Simulation summary

According to r²SCAN, the (11-20) surface plane of Ni2CoRu (R-3m) (5.1-Å-thick slab) (remark: doubtful) has a workfunction of 4.45 eV.
According to MACE-MPA-0 (machine-learned potential), a manganese substitutional on copper (site 2 of 4) in GaIn2Cu3Se6 (C2) (substituted fraction x = 1/6) has a substitution energy E_sub of 0.10 eV.
At the HSE06 level, the (11-20) surface plane of Tl2YNaCl6 (R-3) (11.3-Å-thick slab) shows a γ_surf of 0.23 J/m².
According to HSE06, the (110) surface plane of AlIrSc2 (P4/mmm) (9.3-Å-thick slab) has a calculated E_gap of 0.00 eV.